{"formula": "bare TiN(100)", "case": "O atom (bonded to S) of intact adsorbed MeSO3H, coverage 0.86 per nm²", "xc": "PBEsol ΔSCF on r2SCAN+rVV10 geometries", "remark": "not checked against measurements; at best metastable, as a reacted form is lower; the hole is probably overscreened in this small cell; a charge-transfer final state, so the main line may lie higher", "core-level O 1s binding-energy shift (relative to O bonded to S in gaseous MeSO3H, 1.43 Å from its heavy neighbour, after adding the adsorbate-free surface's work function) [eV]": -1.77}
{"formula": "HfO2/SiO2 on a (110)-oriented silicon substrate", "case": "O atom (bonded to 1 H at 0.97 Å and 3 Hf at 2.19 to 2.37 Å; bonded to the added H; 1.1 Å into the amorphous HfO2 from the SiO2/HfO2 interface nearest the channel's lower face) at interstitial H (charge +1; 1.2 Å into the amorphous HfO2 from the SiO2/HfO2 interface nearest the channel's lower face) in a stack", "xc": "r2SCAN ΔSCF on HSE06 geometries", "remark": "atoms' shifts narrowly missed their lab check; one small model of the interface; a final state kept from drawing electrons into an empty level; includes this model's interface dipole", "ΔBE of O 1s (reference: mean line inside the a-SiO2 on top of the channel, defect absent) [eV]": 1.02}
{"formula": "amorphous HfO2/amorphous SiO2 stack sandwiched between TiN(001) electrodes with 1.7 additional oxygen atoms/nm²", "case": "O atom (bonded to 3 Hf at 1.95 to 2.21 Å; 3.3 Å from the defect's centre; 4.3 Å into the amorphous HfO2 from the electrode's outer plane) at Cl on O's site (2.4 Å into the amorphous HfO2 from the electrode's outer plane) in a stack", "xc": "r2SCAN ΔSCF", "remark": "atoms' shifts narrowly missed their lab check; one small model of the interface; the stack has a lower, rebuilt form; includes a wider rearrangement of the stack; the shift's zero is unsure by a few tenths of an eV", "ΔEB(O 1s) relative to the mean EB 3 to 5.5 Å from the metal in amorphous HfO2 without the defect [eV]": 0.75}
{"formula": "(-111)-oriented monoclinic HfO2 after surface hydroxylation (2.3 × 10¹⁴ terminal and 2.3 × 10¹⁴ bridging OH groups/cm²)", "case": "O atom (in MoO2; bonded to Mo, and to Hf of the surface) of the adsorbed product of the step O-H* + O-MoO2Cl* → (O)2MoO2* + HCl (earlier: MoO2Cl2 binds at O-H and loses Cl as HCl), adsorbed at a surface density of 0.76 × 10¹⁴ per cm²", "xc": "r2SCAN ΔSCF on r2SCAN+rVV10 geometries", "remark": "not checked against measurements; the product may have lower forms", "O 1s core-electron binding energy shift (ΔCEBE) relative to O bound to Mo in an isolated MoO2Cl2 molecule [eV]": -3.12, "ΔBE_initial(O 1s) vs. O bonded to Mo in MoO2Cl2(g) [eV]": -1.88, "core-hole screening part of the O 1s CLS relative to O bonded to Mo in an isolated MoO2Cl2 molecule [eV]": -1.24}
{"formula": "bare cubic TaN(100), distorted", "case": "O atom (bonded to Mo, and to Ta of the surface) of intact adsorbed MoOCl4, coverage 0.65 per nm²", "xc": "RPBE ΔSCF on r2SCAN+rVV10 geometries", "remark": "not checked against measurements; the thin slab distorts; the surface is metastable, as it has a lower form; partly dissociated, with a bond stretched by over 18%; the slab is probably too thin, so it may be 0.4 eV off; at best metastable, as a reacted form is lower", "ΔBE(O 1s) vs. O bonded to Mo in MoOCl4(g) (adsorbate-free surface work function Φ added) [eV]": -5.94}
{"formula": "β-Si3N4(0001) termination carrying 6.0 NH2 + 6.0 NH per nm²", "case": "O atom (in a molecule with no bond to the surface; bonded to C and Si; one of 3 alike) of intact adsorbed (3-aminopropyl)triethoxysilane, adsorbed at a surface density of 0.67 × 10¹⁴ per cm²", "xc": "r2SCAN ΔSCF on r2SCAN+rVV10 geometries", "remark": "not checked against measurements", "core-level O 1s binding-energy shift (relative to O bonded to C and Si in gaseous APTES) [eV]": -0.62, "initial-state part of the O 1s shift (relative to O bonded to C and Si in gaseous APTES) [eV]": 0.19, "final-state (screening) part of the O 1s shift (relative to O bonded to C and Si in gaseous APTES) [eV]": -0.81}
{"formula": "GeO2-covered Ge(001)", "case": "O atom (bonded to 2 Ge at 1.76 Å with an angle of 136°; 3.5 Å from the defect's centre; 0.9 Å into the amorphous GeO2 from the interface) at a Ge dangling bond (backed by three Ge) (charge 0; spin moment 1 μB; 1.5 Å into the Ge from the interface) in a stack", "xc": "HSE06 ΔSCF", "remark": "atoms' shifts narrowly missed their lab check; one small model of the interface; the mean of any spin-split line", "ΔBE(O 1s) vs. the interior mean of defect-free amorphous GeO2 [eV]": -1.01}
{"formula": "amorphous indium gallium oxide with an atomic In:Ga ratio of 1:5", "case": "O atom (neighbours Ga at 1.86 Å (which has 4 O), Ga at 1.91 Å (4 O), Ga at 2.03 Å (4 O); 1.69 Å from the defect) at an O vacancy (charge +2; the missing O was bonded to 3 Ga; nearest metals Ga at 2.2 Å, Ga at 2.3 Å, Ga at 2.3 Å, Ga at 3.4 Å and In at 3.4 Å)", "xc": "r2SCAN ΔSCF", "remark": "not checked against measurements; a learned potential made the glass; without the cell's charged background, about 0.2 eV higher per unit of positive charge", "core-electron binding energy shift ΔCEBE of O 1s from the O mean in the defect-free film [eV]": 0.80}
{"formula": "rutile GeO2", "sg": "P42/mnm", "case": "Al on Ge's site next to As on Ge's site, charge 0, atom: O with 1 As at 1.80 Å, 1 Al at 1.91 Å and 1 Ge at 1.93 Å, 1.8 Å from the defect", "xc": "r2SCAN ΔSCF", "remark": "such values missed their lab check", "binding-energy shift of the O 1s photoemission peak from its position in the defect-free material [eV]": 0.12, "initial-state contribution to the O 1s core-level shift relative to the perfect crystal [eV]": 0.03, "final-state contribution to the O 1s core-level shift relative to the perfect crystal [eV]": 0.09}
{"formula": "amorphous HfO2 on an amorphous InGa3Zn2O8 substrate", "case": "O atom (bonded to 3 Hf at 2.01 to 2.17 Å; 3.9 Å from the defect's centre; 3.0 Å into the amorphous HfO2 from the interface) at an O vacancy with added 2 F (charge 0; 0.3 Å into the amorphous HfO2 from the interface) in a stack", "xc": "HSE06 ΔSCF", "remark": "atoms' shifts narrowly missed their lab check; one small model of the interface", "ΔBE(O 1s) vs. the interior mean of defect-free amorphous HfO2 [eV]": -0.14}
{"formula": "amorphous In-Zn oxide (In:Zn = 1:3)", "case": "O atom (of a hydroxyl; neighbours Zn at 2.12 Å (which has 4 O), In at 2.21 Å (6 O), In at 2.27 Å (4 O); H at 0.969 Å; 0.97 Å from the defect) at an O vacancy holding two H (charge +2; as one H on metal and a hydroxyl; the missing O was bonded to 1 In and 3 Zn; nearest metals In at 1.9 Å, Zn at 2.2 Å, Zn at 2.2 Å, Zn at 2.3 Å and In at 3.3 Å)", "xc": "LAK ΔSCF on r2SCAN geometries", "remark": "a learned potential made the glass; without the cell's charged background, about 0.2 eV higher per unit of positive charge", "core-electron binding energy shift ΔCEBE of O 1s from the O mean in the defect-free film [eV]": 2.20}
{"formula": "a-In–Ga–Zn–O with cation ratio In:Ga:Zn = 2:1:3", "case": "O atom (of a hydroxyl; neighbours Zn at 2.00 Å (which has 4 O), Zn at 2.04 Å (4 O), In at 2.46 Å (6 O); H at 0.995 Å; 1.0 Å from the defect) at interstitial H (charge +1; as a hydroxyl; nearest metals Zn at 2.5 Å, Zn at 2.5 Å, Zn at 2.6 Å, In at 2.7 Å and In at 3.2 Å)", "xc": "HSE06 ΔSCF on r2SCAN geometries", "remark": "a learned potential made the glass; includes a lasting rearrangement of the glass; without the cell's charged background, about 0.2 eV higher per unit of positive charge", "core-electron binding energy shift ΔCEBE of O 1s from the O mean in the defect-free film [eV]": 1.69}
{"formula": "α-cristobalite SiO2(101) slab with single (Q3) silanols at a coverage of 4.9 nm⁻²", "case": "O atom (in C6H13O3V; bonded to V) of the adsorbed product of the step O-VO(OiPr)2* + H → O-VO(OiPr)(OCMe2)* + H2 (earlier: VO(OiPr)3 binds at O-H and loses OiPr as iPrOH), adsorbed at a surface density of 0.61 × 10¹⁴ per cm²", "xc": "r2SCAN ΔSCF on r2SCAN+rVV10 geometries", "remark": "not checked against measurements; the product may have lower forms", "core-level O 1s binding-energy shift (relative to O bonded to V in gaseous VO(OiPr)3) [eV]": -0.72, "initial-state part of the O 1s shift (relative to O bonded to V in gaseous VO(OiPr)3) [eV]": -0.23, "final-state (screening) part of the O 1s shift (relative to O bonded to V in gaseous VO(OiPr)3) [eV]": -0.49}
{"formula": "monoclinic Ga2O3", "case": "complex formed by a sulfur-for-oxygen substitution and a zinc-for-gallium substitution, charge +1, on the O site with 3 Ga at 1.84 to 1.94 Å and the Ga site with 6 O at 1.94 to 2.07 Å, atom: O with 1 S at 1.71 Å and 2 Ga at 1.96 to 2.18 Å, 1.7 Å from the defect", "xc": "PBEsol ΔSCF on r2SCAN geometries", "remark": "such values missed their lab check", "O 1s XPS chemical shift vs. the equivalent site in the defect-free crystal [eV]": 1.88, "O 1s binding energy minus its site-averaged value in the defect-free lattice [eV]": 1.66}
{"formula": "amorphous indium zinc oxide with an atomic In:Zn ratio of 1:2", "case": "O atom (neighbours Zn at 1.93 Å (which has 4 O), Zn at 2.01 Å (5 O), Zn at 2.10 Å (4 O), In at 2.14 Å (5 O); 2.03 Å from the defect) at an O vacancy (charge +2; the missing O was bonded to 2 In and 2 Zn; nearest metals In at 2.4 Å, In at 2.4 Å, Zn at 2.5 Å, Zn at 2.5 Å and Zn at 2.8 Å)", "xc": "r2SCAN ΔSCF", "remark": "not checked against measurements; a learned potential made the glass; includes a lasting rearrangement of the glass; without the cell's charged background, about 0.2 eV higher per unit of positive charge", "core-electron binding energy shift ΔCEBE of O 1s from the O mean in the defect-free film [eV]": 0.56}
{"formula": "amorphous Al2O3 on amorphous In3GaZn2O8", "case": "O atom (bonded to 2 Al at 1.72 to 1.73 Å and 1 In at 2.24 Å; 2.9 Å from the defect's centre; 0.6 Å into the amorphous In3GaZn2O8 from the interface) at an O vacancy (charge 0; 1.2 Å into the amorphous Al2O3 from the interface) in a stack", "xc": "r2SCAN ΔSCF on HSE06 geometries", "remark": "atoms' shifts narrowly missed their lab check; one small model of the interface", "ΔBE(O 1s) vs. the interior mean of defect-free amorphous In3GaZn2O8 [eV]": 0.07}